According to HSEsol, CuAg2O [C2/m] (remark: doubtful: it includes the strain energy of another functional's geometry) has an energy of mixing from Ag3O and Cu3O in the P-31m structure of 11.18 meV/atom.
According to PBEsol, Cu5AgO2 [Cm, No. 8] (remark: doubtful: the cell and its end members may not have kept one structure) has an energy of mixing from Ag3O and Cu3O in the P-31m structure of 8.607 meV/atom.